Simulation summary

Formula; Space group; Case; Theory; Remark; Result
vanadium disulfide; -; two-dimensional structure, using the SnS₂ cell parameters; optB88-vdW; -; "density of states within about 0.2 eV of the Fermi level 1.311 states/eV per atom; spin polarisation near the Fermi level 96.75 %; largest spin moment on one atom 1.455 μB"
monoclinic InAl₅; P2/m, No. 10; -1.2% [001] uniaxial strain; PBE; doubtful; "density of states within about 0.2 eV of the Fermi level 0.370 states/eV per atom; energy relative to the unstrained cell 0.940 meV/atom"
rhombohedral Ca₂P; R-3m, No. 166; -0.5% (0001) biaxial strain; PBE+D3(BJ); -; "density of states within about 0.2 eV of the Fermi level 0.663 states/eV per atom; mean Fermi velocity 2.830 10⁵ m/s; energy relative to the unstrained cell 0.348 meV/atom; mean in-plane stress, positive in tension -0.360 GPa"
NbCrMo; P3m1; -; WC; -; "density of states within about 0.2 eV of the Fermi level 0.593 states/eV per atom; mean Fermi velocity 6.384 10⁵ m/s"